Simulation summary

## (11-20)-oriented ordered AlAs$_{0.5}$Sb$_{0.5}$ surface (R3m), 10.4 Å thin film
GGA-PBEsol results
CBM depth below vacuum: 4.57 eV